InTe (I4/mcm, tetragonal), (001) biaxial strain, ε = +2% | DFT (PBEsol) (remark: without LO-TO splitting) | top zone-centre optical mode: 182 cm⁻¹